Relaxed structures from a DFT study of these cases:
- an As dangling bond (backed by one As, one Ga and one In) with added O near the interface of Al2O3 on As-terminated In0.5Ga0.5As(001)
- an As dangling bond (backed by one As, one Ga and one In) near the interface of Al2O3 on As-terminated In0.5Ga0.5As(001)

They can include metastable forms and reference structures, such as a clean host or a free molecule. Learned potentials proposed many of the starting structures, and made any amorphous part.

A periodic cell (Al58As56Ga24H3In24O82, charge +1), relaxed in HSE06:
247
Lattice="11.849 0 0 0 11.7451 0 -0.5169 -0.4714 31.2563" pbc="T T T"
As 0.923 0.728 0.223
As 7.958 2.072 0.249
As 4.156 4.717 0.21
As 8.12 7.746 0.269
As 10.659 4.836 0.399
H 5.26 5.746 0.403
As 0.668 6.5 0.5
As 3.458 9.335 0.642
As 9.598 9.693 0.649
In 5.792 8.728 1.546
In 11.811 2.756 1.554
Ga 2.655 11.469 1.595
Ga 8.525 0.004 1.747
In 5.719 2.939 1.679
Ga 2.628 5.722 1.897
Ga 9.008 5.935 1.856
In 11.695 8.612 1.878
As 4.111 1.306 3.007
As 10.092 1.391 3.102
As 7.385 4.412 3.103
As 4.193 7.199 3.174
As 7.247 10.176 3.202
As 1.414 4.121 3.287
As 1.395 10.135 3.294
As 10.142 7.287 3.506
Ga 8.693 2.833 4.566
In 5.657 11.668 4.631
Ga 2.847 2.728 4.663
In 5.718 5.722 4.675
Ga 2.81 8.643 4.665
In 11.592 11.624 4.652
In 11.72 5.647 4.763
Ga 8.65 8.755 4.752
As 1.417 1.301 6.117
As 7.318 1.367 6.071
As 4.172 4.213 6.15
As 4.129 10.161 6.137
As 10.027 4.235 6.151
As 1.448 7.189 6.157
As 7.281 7.232 6.151
As 10.041 10.19 6.185
Ga 8.67 -0.081 7.583
In 5.763 2.782 7.625
In 11.676 2.784 7.581
Ga 2.794 5.706 7.584
Ga 8.672 5.759 7.583
In 5.717 8.709 7.628
In 11.662 8.669 7.587
Ga 2.761 11.6 7.609
As 4.144 1.323 9.089
As 10.063 1.339 9.055
As 1.405 4.274 9.059
As 7.319 4.302 9.083
As 4.125 7.19 9.054
As 10.043 7.218 9.065
As 1.393 10.141 9.078
As 7.331 10.19 9.073
In 11.653 -0.12 10.529
Ga 2.777 2.818 10.52
Ga 8.716 2.828 10.489
In 5.691 5.746 10.55
In 11.625 5.723 10.508
Ga 2.754 8.64 10.507
Ga 8.689 8.712 10.531
In 5.759 -0.113 10.572
As 4.17 10.076 11.946
As 1.383 1.387 11.985
As 7.363 1.422 12.002
As 10.074 4.229 12.009
As 1.347 7.192 11.986
As 7.284 7.24 11.985
As 10.086 10.164 12.027
As 4.119 4.265 12.054
Ga 2.803 -0.149 13.288
Ga 8.767 -0.019 13.432
Ga 8.632 5.703 13.355
In -0.167 2.828 13.549
In 5.791 2.858 13.531
Ga 2.682 5.731 13.46
In -0.182 8.674 13.499
In 5.706 8.656 13.537
As 4.136 1.277 14.774
As 9.919 7.16 14.835
As 1.463 10.233 14.817
As 7.338 10.322 14.819
As 3.997 7.172 14.936
As 7.31 4.432 15.042
As 10.11 1.389 15.101
As 1.393 4.28 15.123
Ga 8.532 8.725 16.214
Ga 2.946 8.953 16.34
In 5.637 -0.136 16.364
Ga 2.823 2.576 16.409
In 11.327 5.575 16.373
In 0.082 0.011 16.468
Ga 8.657 2.924 16.467
In 5.49 5.735 16.525
As 0.049 8.002 17.531
As 6.546 7.963 17.54
As 10.453 9.748 17.557
As 4.604 3.554 17.735
O 1.698 8.407 17.681
H 8.442 0.332 17.759
As 2.213 0.609 17.791
As 7.329 1.366 17.792
As 4.763 9.666 17.877
As 9.958 4.43 18.288
Al 3.038 3.947 19.439
O 1.431 4.658 19.743
O 6.902 5.916 19.841
O 9.67 11.443 19.774
Al -0.13 3.73 19.878
Al 6.942 7.843 19.937
O 0.016 1.945 19.954
Al 8.652 5.714 19.997
Al 1.594 1.051 20.086
Al 7.47 1.75 20.234
O 6.974 9.609 20.205
O 4.54 0.341 20.327
O 8.821 7.491 20.39
Al 10.433 1.026 20.519
O 9.155 2.308 20.529
Al 8.357 10.666 20.546
O 2.777 2.479 20.596
O 3.843 5.16 20.557
Al 5.646 10.81 20.629
O 6.086 2.783 20.724
Al 4.498 1.94 20.809
O 7.148 0.159 20.948
Al 5.489 5.751 20.885
Al 2.153 5.836 21.04
O 5.469 7.517 21.093
O 1.141 -0.132 21.269
O 2.655 7.511 21.409
O 11.169 3.86 21.591
O 8.76 4.949 21.612
O 0.409 6.38 21.592
Al 9.856 8.236 21.692
O -0.295 8.879 21.841
O 9.144 9.859 21.905
Al 9.357 3.31 22.023
Al 4.153 8.317 22.021
O 4.756 10.031 22.023
O 10.526 0.741 22.295
O 6.255 5.121 22.404
Al 1.103 7.847 22.381
Al 0.657 10.396 22.37
O 4.407 2.658 22.516
Al 6.184 3.324 22.476
O 2.008 4.767 22.502
O 7.803 2.54 22.636
Al 0.207 4.987 22.635
Al 2.736 3.229 22.828
Al 7.933 5.877 22.94
O 9.275 7.155 22.997
O 1.946 9.392 23.023
Al 11.433 1.845 23.35
O 1.258 2.434 23.326
Al 9.743 10.825 23.256
Al 4.807 10.97 23.592
O 5.905 0.746 23.743
O 10.119 3 23.677
O 4.116 7.713 23.721
O 11.423 10.712 23.828
O 8.48 0.015 24.023
Al 7.486 1.477 24.022
O 3.557 0.506 24.132
O 1.247 7.294 24.08
O 7.094 7.033 24.246
O 6.132 3.145 24.316
O -0.386 5.165 24.322
O 8.326 4.838 24.395
O 6.141 10.008 24.384
Al 4.656 1.926 24.46
O 9.053 9.429 24.534
O 3.243 3.294 24.642
Al 8.806 7.706 24.638
Al 2.59 8.563 24.562
Al 5.396 7.17 24.795
Al 9.977 4.286 24.912
O 3.776 9.958 24.853
O -0.007 1.378 25.013
Al 7.719 10.445 24.975
Al 6.689 4.622 25.12
Al 1.534 2.369 25.237
O 5.119 5.465 25.273
Al 0.826 6.097 25.324
Al -0.115 -0.303 25.411
Al 3.038 -0.311 25.683
O 7.908 1.657 25.813
Al 3.609 4.609 25.836
O 2.478 5.887 25.944
O 1.373 10.726 25.94
O 9.589 6.963 25.959
Al 5.329 9.832 26.003
O 2.48 1.286 26.293
O 4.957 1.963 26.272
O 0.995 3.66 26.257
O 5.336 8.075 26.323
O 2.236 8.419 26.314
O 10.336 0.035 26.49
O 9.872 3.44 26.455
Al 9.533 1.656 26.617
O 7.119 10.234 26.605
Al 6.57 2.322 26.775
O 6.828 4.085 26.763
O 0.307 6.702 26.91
O 4.429 11.095 26.883
Al 10.595 7.54 27.253
O 11.157 9.239 27.266
Al 1.149 9.537 27.343
O 3.522 3.841 27.466
Al 2.155 6.969 27.48
Al 3.511 2.022 27.553
Al 1.119 3.642 27.992
Al 10.642 10.811 27.996
Al 5.215 7.602 28.058
O 3.844 6.509 28.249
Al 9.704 3.696 28.316
Al 7.706 10 28.267
O 9.388 1.921 28.381
O 6.914 2.005 28.434
Al 6.768 4.835 28.361
O 6.599 6.569 28.438
O 8.425 8.448 28.375
O 0.483 11.109 28.376
O 1.87 2.114 28.626
Al 4.767 11.202 28.65
O 11.366 4.087 28.689
O 1.693 5.278 28.709
O 1.793 8.434 28.655
O 9.063 11.102 28.719
O 8.475 4.902 28.765
O 10.353 6.741 28.838
O 4.717 9.142 28.787
O 4.471 1.321 28.907
Al 3.626 4.879 28.987
O 6.562 11.153 29.019
Al 8.453 6.848 29.106
Al 8.009 0.787 29.215
O 5.439 4.08 29.225
O 2.994 11.025 29.192
Al 1.566 0.441 29.355
Al -0.078 5.716 29.353
Al 3.072 9.263 29.588
Al 5.685 2.339 29.704
H 9.494 9.435 30.476

A periodic cell (Al58As56Ga24H3In24O82, charge +1), relaxed in HSE06:
247
Lattice="11.849 0 0 0 11.7451 0 -0.5169 -0.4714 31.2563" pbc="T T T"
As 0.918 0.719 0.228
As 4.152 4.71 0.211
As 7.962 2.074 0.257
As 8.12 7.741 0.275
As 10.653 4.825 0.401
H 5.255 5.738 0.41
As 0.662 6.491 0.504
As 3.457 9.326 0.643
As 9.6 9.687 0.65
In 5.792 8.721 1.546
In 11.808 2.747 1.556
Ga 2.653 11.458 1.597
Ga 8.526 -0.003 1.747
In 5.718 2.928 1.681
Ga 2.624 5.712 1.897
Ga 9.007 5.924 1.859
In 11.692 8.601 1.882
As 4.111 1.293 3.007
As 10.093 1.38 3.102
As 7.384 4.401 3.104
As 4.194 7.186 3.169
As 7.249 10.166 3.2
As 1.415 4.108 3.287
As 1.396 10.121 3.296
As 10.142 7.275 3.509
Ga 8.694 2.82 4.564
In 5.659 11.655 4.63
Ga 2.848 2.714 4.661
In 5.717 5.711 4.674
Ga 2.814 8.628 4.661
In 11.592 11.611 4.65
In 11.723 5.634 4.763
Ga 8.65 8.744 4.752
As 1.419 1.284 6.113
As 7.324 1.351 6.069
As 4.176 4.196 6.146
As 10.03 4.22 6.147
As 7.282 7.218 6.147
As 4.134 10.142 6.131
As 1.459 7.17 6.155
As 10.044 10.176 6.184
Ga 8.675 -0.095 7.583
In 5.768 2.766 7.621
In 11.679 2.767 7.577
Ga 2.8 5.684 7.586
Ga 8.674 5.743 7.576
In 5.721 8.693 7.626
In 11.671 8.651 7.577
Ga 2.763 11.577 7.6
As 10.055 7.198 9.049
As 4.15 1.296 9.072
As 10.068 1.325 9.054
As 1.411 4.248 9.056
As 7.326 4.284 9.076
As 4.139 7.166 9.054
As 1.397 10.119 9.072
As 7.337 10.171 9.07
In 11.658 -0.141 10.522
Ga 2.785 2.78 10.508
Ga 8.722 2.815 10.49
In 11.622 5.695 10.499
Ga 2.756 8.61 10.496
Ga 8.711 8.696 10.515
In 5.761 -0.129 10.564
In 5.705 5.723 10.554
As 4.172 10.051 11.932
As 1.384 1.359 11.985
As 7.364 1.404 11.995
As 4.128 4.222 12.031
As 10.086 4.205 12.015
As 1.347 7.162 11.971
As 7.346 7.196 11.97
As 10.09 10.151 12.022
Ga 2.81 -0.175 13.282
Ga 8.769 -0.028 13.429
Ga 2.644 5.645 13.418
Ga 8.685 5.686 13.397
In 5.798 2.837 13.533
In -0.19 8.636 13.479
In 5.775 8.644 13.461
In -0.159 2.806 13.56
As 4.131 1.26 14.773
As 4.083 7.063 14.804
As 1.401 10.231 14.823
As 7.336 10.308 14.808
As 9.976 7.149 14.882
As 7.32 4.41 15.046
As 10.097 1.384 15.094
As 1.367 4.266 15.123
Ga 3.174 8.979 15.957
Ga 8.533 8.69 16.171
In 5.641 -0.138 16.36
Ga 2.779 2.556 16.385
Ga 8.678 2.935 16.492
In 5.503 5.694 16.542
In 11.463 5.728 16.494
In -0.068 -0.049 16.56
As 6.52 7.948 17.515
As 10.372 9.646 17.614
As 4.571 3.522 17.722
O 0.763 7.034 17.67
H 8.445 0.318 17.768
As 2.144 0.581 17.758
As 7.334 1.351 17.809
As 4.671 9.6 17.78
As 0.612 8.725 17.854
As 9.967 4.485 18.277
Al 3.022 3.954 19.432
O 9.651 -0.251 19.786
O 1.419 4.651 19.767
O 6.884 5.939 19.836
Al -0.153 3.753 19.886
Al 6.921 7.87 19.925
O 0.004 1.968 19.96
Al 8.636 5.733 19.992
Al 1.573 1.059 20.062
O 6.944 9.651 20.181
O 4.581 0.341 20.314
Al 7.473 1.757 20.257
O 8.791 7.517 20.393
Al 10.423 1.06 20.535
O 9.147 2.34 20.544
O 2.776 2.463 20.548
O 3.831 5.176 20.544
Al 8.362 10.679 20.538
O 6.079 2.787 20.727
Al 5.689 10.858 20.731
Al 4.488 1.945 20.791
Al 5.472 5.775 20.88
O 7.177 0.176 21.02
Al 2.136 5.847 21.031
O 5.451 7.546 21.088
O 1.135 -0.121 21.26
O 2.643 7.526 21.404
O 11.157 3.874 21.609
O 8.742 4.975 21.614
O 0.399 6.393 21.601
Al 9.847 8.248 21.688
O -0.302 8.892 21.84
O 9.136 9.871 21.901
Al 9.343 3.341 22.035
Al 4.136 8.335 22.03
O 4.755 10.05 22.056
O 10.521 0.762 22.308
O 6.235 5.141 22.4
Al 1.094 7.859 22.384
Al 0.651 10.41 22.366
O 4.383 2.67 22.505
Al 6.163 3.341 22.474
O 2.006 4.788 22.509
O 7.789 2.567 22.646
Al 0.203 5.001 22.645
Al 2.731 3.257 22.861
Al 7.916 5.899 22.94
O 9.269 7.17 22.997
O 1.944 9.407 23.02
O 1.251 2.459 23.343
Al 9.735 10.844 23.251
Al 11.422 1.873 23.358
Al 4.794 10.985 23.624
O 5.893 0.762 23.746
O 10.103 3.02 23.691
O 4.104 7.728 23.727
O 11.415 10.72 23.826
O 8.473 0.029 24.028
Al 7.477 1.49 24.021
O 1.237 7.314 24.086
O 3.547 0.521 24.151
O 7.084 7.06 24.239
O 6.107 3.164 24.315
O -0.393 5.181 24.331
O 8.309 4.86 24.399
O 6.135 10.029 24.404
Al 4.648 1.94 24.472
O 9.047 9.444 24.536
Al 8.8 7.721 24.637
Al 2.579 8.579 24.569
O 3.241 3.309 24.657
Al 5.389 7.188 24.799
Al 9.962 4.311 24.921
O 3.767 9.97 24.869
O -0.018 1.388 25.018
Al 7.717 10.46 24.988
Al 6.675 4.631 25.125
Al 1.522 2.376 25.252
O 5.113 5.484 25.282
Al 0.815 6.119 25.33
Al -0.127 -0.295 25.409
Al 3.027 -0.299 25.701
O 7.898 1.672 25.814
Al 3.604 4.626 25.849
O 1.361 10.736 25.943
O 2.466 5.898 25.95
O 9.582 6.976 25.959
Al 5.327 9.845 26.022
O 2.47 1.297 26.309
O 4.952 1.972 26.282
O 0.986 3.666 26.271
O 5.332 8.087 26.33
O 2.227 8.43 26.32
O 10.326 0.045 26.492
O 9.861 3.458 26.461
Al 9.526 1.671 26.616
O 7.118 10.246 26.619
Al 6.564 2.33 26.785
O 6.818 4.093 26.768
O 0.296 6.717 26.918
O 4.424 11.109 26.896
Al 10.581 7.553 27.259
O 11.147 9.252 27.272
Al 1.138 9.547 27.349
O 3.518 3.853 27.475
Al 2.146 6.98 27.488
Al 3.506 2.034 27.565
Al 1.113 3.65 28.004
Al 10.637 10.826 28.001
Al 5.21 7.61 28.064
Al 9.698 3.705 28.323
O 3.838 6.518 28.254
Al 7.704 10.008 28.28
O 9.383 1.93 28.381
O 6.909 2.014 28.443
Al 6.762 4.845 28.365
O 6.593 6.579 28.442
O 8.422 8.455 28.38
O 0.478 11.121 28.379
O 1.867 2.125 28.641
O 11.36 4.097 28.697
O 1.686 5.29 28.714
O 1.786 8.445 28.662
O 9.06 11.111 28.729
Al 4.763 11.214 28.663
O 8.468 4.911 28.77
O 10.346 6.75 28.843
O 4.712 9.151 28.792
O 4.468 1.332 28.917
Al 3.621 4.889 28.995
O 6.558 11.161 29.03
Al 8.447 6.854 29.114
Al 8.007 0.797 29.222
O 5.436 4.091 29.231
O 2.991 11.035 29.202
Al 1.562 0.449 29.364
Al -0.084 5.726 29.356
Al 3.067 9.271 29.593
Al 5.682 2.351 29.715
H 9.499 9.423 30.477

A periodic cell (Al58As56Ga24H3In24O82, net moment 1 μB), relaxed in HSE06:
247
Lattice="11.849 0 0 0 11.7451 0 -0.5169 -0.4714 31.2563" pbc="T T T"
As 0.928 0.741 0.216
As 7.947 2.074 0.23
As 4.155 4.724 0.2
As 8.116 7.749 0.263
As 10.659 4.843 0.394
H 5.257 5.755 0.388
As 0.667 6.507 0.487
As 3.457 9.344 0.637
As 9.594 9.697 0.644
In 11.811 2.764 1.556
In 5.788 8.735 1.552
Ga 2.654 11.477 1.595
Ga 8.523 0.012 1.743
In 5.717 2.95 1.674
Ga 2.627 5.73 1.89
Ga 9.006 5.942 1.853
In 11.692 8.617 1.875
As 4.109 1.316 3.008
As 10.088 1.4 3.101
As 7.382 4.421 3.103
As 4.188 7.205 3.176
As 7.244 10.187 3.203
As 1.412 4.133 3.288
As 1.39 10.143 3.294
As 10.139 7.295 3.505
In 5.654 -0.067 4.639
Ga 8.69 2.843 4.574
Ga 2.844 2.739 4.67
In 5.715 5.73 4.684
Ga 2.804 8.652 4.673
In 11.588 11.633 4.661
In 11.718 5.658 4.772
Ga 8.648 8.765 4.759
As 1.412 1.313 6.123
As 7.313 1.38 6.079
As 4.124 10.171 6.143
As 4.167 4.222 6.158
As 10.023 4.247 6.158
As 1.442 7.201 6.168
As 7.276 7.245 6.157
As 10.035 10.2 6.194
Ga 8.664 -0.069 7.6
In 5.756 2.791 7.644
In 11.672 2.796 7.598
Ga 2.785 5.715 7.602
Ga 8.667 5.772 7.599
In 5.711 8.72 7.644
In 11.655 8.681 7.61
Ga 2.755 11.61 7.625
As 4.137 1.331 9.105
As 10.057 1.353 9.067
As 1.399 4.282 9.078
As 7.311 4.316 9.093
As 4.116 7.202 9.065
As 10.037 7.229 9.083
As 1.386 10.156 9.095
As 7.32 10.204 9.087
Ga 8.71 2.843 10.51
In 11.62 5.735 10.54
Ga 2.741 8.646 10.534
In 5.745 -0.106 10.604
In 11.65 -0.098 10.557
Ga 2.769 2.822 10.555
In 5.679 5.758 10.57
Ga 8.681 8.73 10.557
As 1.371 1.403 12.028
As 7.354 1.435 12.017
As 10.064 4.24 12.031
As 1.344 7.201 12.012
As 7.269 7.256 11.997
As 4.148 10.085 11.973
As 10.083 10.184 12.043
As 4.11 4.28 12.074
Ga 2.772 -0.158 13.343
Ga 8.623 5.728 13.373
Ga 8.77 0.008 13.459
Ga 2.664 5.726 13.509
In -0.201 8.68 13.53
In -0.174 2.862 13.606
In 5.78 2.867 13.555
In 5.688 8.661 13.565
As 4.114 1.291 14.798
As 9.921 7.163 14.843
As 7.329 10.332 14.817
As 1.448 10.202 14.882
As 7.308 4.443 15.049
As 3.984 7.18 14.974
As 10.121 1.393 15.126
As 1.344 4.347 15.171
Ga 8.549 8.732 16.19
In 5.644 -0.114 16.37
Ga 2.77 2.618 16.404
Ga 2.903 8.913 16.446
In 0.002 -0.085 16.545
Ga 8.714 2.985 16.476
In 5.492 5.739 16.547
In 11.488 5.921 16.528
As 6.567 7.97 17.536
As 10.527 9.552 17.502
H 8.462 0.359 17.733
As 4.588 3.538 17.742
As 2.173 0.642 17.782
As 7.355 1.4 17.751
O 1.866 8.417 17.896
As 4.807 9.688 17.897
As 9.991 4.498 18.238
As 0.249 7.866 18.263
Al 3.026 3.942 19.443
O 1.421 4.646 19.749
O 6.902 5.894 19.834
O 9.671 11.429 19.755
Al -0.154 3.73 19.855
Al 6.952 7.821 19.928
O 0.005 1.942 19.959
Al 8.657 5.688 19.975
Al 1.584 1.049 20.09
Al 7.467 1.737 20.18
O 6.98 9.577 20.212
O 4.511 0.339 20.326
O 8.817 7.467 20.388
Al 10.422 1.013 20.5
O 9.146 2.293 20.516
Al 8.351 10.652 20.517
Al 5.616 10.778 20.547
O 3.835 5.151 20.562
O 2.765 2.49 20.664
O 6.099 2.778 20.71
Al 4.509 1.94 20.791
O 7.127 0.145 20.881
Al 5.488 5.734 20.875
Al 2.138 5.833 21.037
O 5.469 7.496 21.087
O 1.136 -0.132 21.278
O 2.647 7.5 21.416
O 11.16 3.847 21.581
O 8.757 4.932 21.601
O 0.4 6.369 21.613
Al 9.857 8.226 21.673
O -0.303 8.875 21.863
O 9.143 9.853 21.887
Al 9.355 3.295 22.005
Al 4.154 8.304 22.003
O 4.748 10.018 21.991
O 10.512 0.724 22.282
O 6.258 5.109 22.401
Al 1.095 7.837 22.385
Al 0.655 10.386 22.368
O 4.431 2.642 22.51
Al 6.197 3.311 22.463
O 2.004 4.748 22.494
O 7.81 2.528 22.637
Al 0.206 4.962 22.628
Al 2.728 3.187 22.735
Al 7.94 5.865 22.92
O 9.271 7.146 22.986
O 1.94 9.386 23.026
Al 9.746 10.828 23.227
Al 11.432 1.827 23.329
O 1.255 2.413 23.297
Al 4.809 10.96 23.556
O 5.909 0.732 23.743
O 10.121 2.982 23.664
O 4.116 7.709 23.712
O 11.42 10.716 23.824
O 8.481 0.003 24.013
Al 7.488 1.465 24.014
O 3.556 0.497 24.105
O 1.249 7.287 24.086
O 7.093 7.009 24.249
O 6.138 3.138 24.312
O -0.386 5.151 24.315
Al 4.651 1.924 24.429
O 8.334 4.83 24.381
O 6.138 9.988 24.358
O 9.052 9.415 24.523
O 3.233 3.281 24.608
Al 8.807 7.693 24.625
Al 2.591 8.555 24.551
Al 5.393 7.162 24.784
O 3.777 9.954 24.837
Al 9.978 4.268 24.892
Al 7.715 10.428 24.949
O -0.005 1.383 25.001
Al 6.689 4.629 25.095
Al 1.546 2.374 25.199
O 5.112 5.457 25.257
Al 0.83 6.075 25.315
Al -0.111 -0.297 25.399
Al 3.038 -0.313 25.658
O 7.912 1.651 25.803
Al 3.602 4.593 25.802
O 2.485 5.884 25.937
O 1.373 10.727 25.934
O 9.588 6.962 25.955
Al 5.324 9.828 25.977
O 1.004 3.663 26.232
O 2.478 1.284 26.269
O 4.953 1.96 26.252
O 5.333 8.072 26.311
O 2.243 8.421 26.308
O 9.875 3.435 26.442
O 10.343 0.035 26.483
Al 9.534 1.651 26.604
O 7.113 10.232 26.583
Al 6.567 2.327 26.745
O 6.829 4.09 26.743
O 0.313 6.692 26.903
O 4.426 11.09 26.867
Al 10.604 7.533 27.237
O 11.16 9.233 27.26
Al 1.152 9.537 27.334
O 3.52 3.837 27.445
Al 3.511 2.018 27.525
Al 2.161 6.97 27.464
Al 1.121 3.638 27.969
Al 5.215 7.601 28.046
Al 10.641 10.806 27.984
O 3.844 6.509 28.244
Al 7.699 10.004 28.245
Al 9.703 3.695 28.297
Al 6.767 4.832 28.342
O 9.385 1.921 28.37
O 6.909 2.008 28.409
O 6.598 6.566 28.427
O 8.41 8.452 28.374
O 0.48 11.104 28.374
O 1.866 2.11 28.605
O 1.794 8.431 28.648
Al 4.763 11.201 28.63
O 11.366 4.086 28.67
O 1.695 5.268 28.699
O 9.059 11.102 28.701
O 8.473 4.899 28.752
O 10.351 6.741 28.825
O 4.717 9.14 28.78
O 4.466 1.32 28.887
Al 3.624 4.873 28.966
O 6.558 11.158 28.999
Al 8.449 6.848 29.092
Al 8.004 0.791 29.193
O 5.435 4.079 29.207
O 2.993 11.023 29.179
Al 1.566 0.441 29.341
Al -0.076 5.713 29.335
Al 3.073 9.262 29.579
Al 5.682 2.336 29.68
H 9.488 9.439 30.47

A periodic cell (Al58As56Ga24H3In24O82, charge -1), relaxed in HSE06:
247
Lattice="11.849 0 0 0 11.7451 0 -0.5169 -0.4714 31.2563" pbc="T T T"
As 0.958 0.732 0.249
As 7.968 2.083 0.238
As 4.163 4.704 0.219
As 8.137 7.722 0.276
As 10.65 4.783 0.38
As 0.643 6.463 0.446
H 5.263 5.728 0.451
As 3.497 9.331 0.639
As 9.619 9.672 0.648
In 11.816 2.735 1.578
In 5.824 8.699 1.552
Ga 2.68 11.445 1.611
Ga 8.545 -0.018 1.733
In 5.743 2.907 1.668
Ga 2.614 5.698 1.877
Ga 9.028 5.89 1.854
In 11.714 8.559 1.865
As 4.151 1.265 3.022
As 10.112 1.341 3.119
As 7.405 4.365 3.117
As 4.21 7.152 3.166
As 7.288 10.135 3.214
As 1.438 4.088 3.3
As 1.415 10.078 3.295
As 10.171 7.235 3.509
Ga 8.715 2.776 4.585
In 5.694 11.613 4.649
Ga 2.877 2.676 4.673
In 5.734 5.672 4.684
Ga 2.838 8.585 4.67
In 11.614 11.555 4.666
In 11.745 5.6 4.786
Ga 8.686 8.693 4.772
As 1.463 1.218 6.126
As 7.365 1.292 6.099
As 4.177 10.08 6.144
As 4.22 4.134 6.169
As 10.07 4.159 6.166
As 1.502 7.114 6.178
As 7.326 7.152 6.168
As 10.092 10.104 6.218
In 11.719 2.693 7.598
Ga 2.843 5.617 7.615
Ga 8.719 5.67 7.615
In 11.721 8.574 7.633
Ga 2.811 11.503 7.629
Ga 8.718 11.576 7.618
In 5.806 2.696 7.663
In 5.764 8.625 7.65
As 4.21 1.195 9.114
As 10.127 1.238 9.083
As 1.464 4.158 9.076
As 7.383 4.197 9.117
As 4.202 7.081 9.08
As 10.114 7.099 9.101
As 1.477 10.025 9.118
As 7.388 10.085 9.1
Ga 2.831 2.679 10.542
Ga 8.775 2.711 10.541
In -0.16 5.581 10.563
In 5.768 5.645 10.601
Ga 2.847 8.511 10.569
Ga 8.762 8.607 10.565
In -0.131 11.504 10.558
In 5.819 11.504 10.634
As 1.452 1.243 12.019
As 4.199 4.109 12.045
As 1.444 7.035 12.013
As 7.39 7.12 12.026
As 4.278 9.921 12.036
As 7.444 1.278 12.055
As 10.153 4.072 12.072
As 10.147 10.058 12.052
Ga 2.872 11.449 13.343
Ga 8.747 5.595 13.42
Ga 8.851 -0.142 13.542
Ga 2.751 5.513 13.486
In -0.114 8.53 13.485
In -0.14 2.596 13.638
In 5.848 2.715 13.562
In 5.892 8.544 13.657
As 4.235 1.106 14.818
As 1.502 10.066 14.83
As 4.165 6.92 14.902
As 10.073 7.034 14.88
As 7.444 4.234 15.042
As 7.568 10.147 14.997
As 1.429 4.074 15.116
As 10.214 1.152 15.263
Ga 3.019 8.684 16.189
Ga 2.758 2.309 16.381
Ga 8.959 8.611 16.449
In 5.777 11.486 16.434
In 5.746 5.593 16.544
In 11.565 5.609 16.463
Ga 8.772 2.792 16.578
In 0.033 11.244 16.712
As 1.147 7.563 17.523
As 6.668 7.897 17.508
As 2.208 0.397 17.834
As 4.342 3.561 17.759
As 4.727 9.498 17.78
As 7.285 1.395 17.933
H 8.369 0.339 17.987
As 10.966 9.124 18.11
As 9.982 4.462 18.261
Al 2.835 5.049 18.811
O 2.127 6.732 18.86
O 1.381 4.523 19.709
O 9.637 11.432 19.715
O 6.85 5.976 19.845
O 4.725 0.441 19.927
O -0.016 1.875 19.917
Al 4.403 2.119 19.933
Al -0.131 3.657 19.852
Al 6.9 7.92 19.932
Al 8.604 5.772 19.966
Al 1.561 0.976 20.119
O 6.906 9.705 20.14
O 3.796 5.418 20.344
O 8.752 7.545 20.401
Al 10.379 1.018 20.475
Al 7.38 1.856 20.514
O 9.135 2.328 20.491
Al 8.319 10.711 20.525
O 5.902 2.89 20.646
Al 5.639 10.946 20.644
O 2.75 2.22 20.726
Al 5.416 5.864 20.865
Al 2.056 6.025 20.883
O 7.149 0.191 21.07
O 5.455 7.633 21.124
O 1.078 -0.205 21.289
O 2.598 7.624 21.531
O 11.155 3.82 21.583
O 8.738 5.002 21.579
O 0.348 6.427 21.596
Al 9.819 8.289 21.68
O -0.352 8.881 21.948
O 9.108 9.916 21.888
Al 9.321 3.358 21.954
Al 4.117 8.415 22.043
O 4.656 10.184 21.989
O 10.487 0.775 22.26
Al 2.642 3.138 22.28
O 2.029 4.788 22.289
O 7.644 2.558 22.418
Al 5.98 3.404 22.408
O 6.202 5.206 22.377
Al 0.579 10.388 22.436
Al 1.044 7.834 22.506
Al 0.269 4.967 22.575
O 4.321 2.891 22.694
Al 7.893 5.939 22.899
O 9.215 7.222 22.984
O 1.232 2.571 23.234
O 1.82 9.407 23.176
Al 9.678 10.931 23.228
Al 11.411 1.938 23.266
O 9.979 2.98 23.625
Al 4.713 11.096 23.589
O 5.797 0.843 23.74
O 4.108 7.812 23.753
O 11.342 10.808 23.856
O 8.386 0.12 23.962
Al 7.373 1.599 23.961
O 3.448 0.605 24.136
O 1.256 7.196 24.172
O 6.218 3.193 24.302
O -0.393 5.118 24.261
O 7.063 7.088 24.257
Al 4.519 2.093 24.389
O 8.323 4.912 24.352
O 6.056 10.096 24.352
O 8.965 9.525 24.514
Al 8.759 7.795 24.615
Al 2.553 8.574 24.612
O 3.187 3.379 24.819
Al 9.949 4.297 24.824
Al 5.378 7.236 24.81
O 3.707 10.048 24.867
Al 7.632 10.554 24.924
O 0.006 1.528 24.953
Al 6.699 4.694 25.09
Al 1.576 2.548 25.152
O 5.134 5.529 25.293
Al -0.121 -0.146 25.378
Al 0.862 5.894 25.407
Al 2.965 -0.204 25.68
O 7.869 1.704 25.79
Al 3.637 4.683 25.881
O 9.554 7.082 25.949
O 2.549 5.996 26.037
Al 5.253 9.922 25.974
O 1.312 10.829 25.97
O 0.966 3.897 26.193
O 2.385 1.391 26.311
O 4.912 2.051 26.254
O 5.297 8.162 26.331
O 9.851 3.504 26.401
O 2.193 8.519 26.359
O 10.337 0.147 26.467
Al 9.482 1.732 26.576
O 7.052 10.339 26.571
Al 6.531 2.391 26.723
O 6.829 4.151 26.742
O 4.365 11.188 26.885
O 0.302 6.684 26.96
Al 10.617 7.595 27.201
O 11.13 9.3 27.272
Al 1.111 9.636 27.361
Al 3.489 2.1 27.512
O 3.48 3.918 27.53
Al 2.159 7.069 27.497
Al 1.132 3.745 27.959
Al 10.604 10.889 27.954
Al 5.213 7.69 28.066
Al 7.637 10.106 28.229
O 9.35 2.011 28.346
Al 9.691 3.777 28.254
Al 6.761 4.892 28.337
O 3.837 6.614 28.327
O 6.871 2.091 28.403
O 6.584 6.625 28.416
O 8.296 8.553 28.43
O 0.429 11.182 28.402
O 1.799 2.198 28.624
O 11.349 4.191 28.62
Al 4.722 11.29 28.636
O 8.471 4.976 28.737
O 1.696 5.35 28.743
O 1.752 8.516 28.686
O 9.019 11.189 28.666
O 10.311 6.851 28.808
O 4.699 9.234 28.791
O 4.42 1.405 28.902
Al 3.61 4.966 29.019
O 6.517 11.263 29
Al 8.417 6.928 29.065
Al 7.978 0.878 29.166
O 5.439 4.165 29.236
Al -0.082 5.829 29.242
O 2.957 11.097 29.208
Al 1.53 0.523 29.343
Al 3.057 9.333 29.591
Al 5.651 2.415 29.674
H 9.497 9.416 30.469
